Computed values

formula	symmetry	case	theory	distance between the Al-O neighbours that the load stretches most (at 17.5% shear strain) [Å]	distance between the Al-O neighbours that the load stretches most (at 18.4% shear strain) [Å]	distance between the Al-O neighbours that the load stretches most (at 18.8% shear strain) [Å]	distance between the Al-O neighbours that the load stretches most (at 19.2% shear strain) [Å]	distance between the Al-O neighbours that the load stretches most (at 21% shear strain) [Å]
Al$_{2}$O$_{3}$	R-3c, No. 167	corundum structure, (01-12)[0-111] shear, all other stress components relaxed	r²SCAN	2.147	2.194	2.235	2.595	2.827